Simulation summary

Calculations on a Zn atom (neighbours O at 1.94, 1.97 and 2.10 Å; nearest metal Ga at 2.76 Å; 4.22 Å from the defect) at an O vacancy holding one H (charge 0; as H on metal; the missing O was bonded to 3 In; nearest metals In at 2.2 Å, In at 2.3 Å, In at 2.4 Å, Zn at 3.2 Å and In at 3.7 Å) in InGaZnO4 (amorphous, low density, 4.75 g/cm³) with r²SCAN (remark: not checked against measurements; a learned potential made the glass; it may ionize in a larger cell; the isotropic part lacks core polarization; this form is never the stable one in HSE06) yield an A_iso(⁶⁷Zn) of 481 MHz, a smallest-magnitude ⁶⁷Zn A-tensor principal component of 469 MHz, a ⁶⁷Zn hyperfine tensor eigenvalue of second-largest magnitude of 471 MHz and a principal ⁶⁷Zn HFCC (largest in magnitude) of 501 MHz.